DFT results

monoclinic Rb5TlC2O6F2 in No. 6 was studied in hybrid DFT (HSE06), where its calculated smallest direct gap equals 5.219 eV. orthorhombic TlSbS3 in No. 36 was studied in PET-OMat-S+D3(BJ) (machine-learned potential), where its shear modulus (Hill average) equals 20.84 GPa, its Young's modulus (Hill average) equals 52.59 GPa and its Poisson's ratio (Hill average) equals 0.262.